DFT results

PBEsol ΔSCF on HSE06 geometries gives a Ga atom (bonded to 3 N at 1.96 to 2.01 Å; 1.9 Å from the defect's centre; 1.6 Å into the Al0.25Ga0.75N from the interface at the Ga face (0001) of GaN) at an N vacancy (charge 0; spin moment 1 μB; 1.0 Å into the Al0.25Ga0.75N from the interface at the Ga face (0001) of GaN) in a stack of fully strained Al0.25Ga0.75N epilayer on GaN(0001) (remark: atoms' shifts narrowly missed their lab check; one small model of the interface; the alloy is an ordered stand-in; includes this model's interface dipole) an initial-state contribution to the Ga 2p core-level shift relative to the mean line position inside defect-free GaN of 0.44 eV and a screening contribution to the Ga 2p core-level shift, referenced to the average inside the GaN without the defect of -0.55 eV.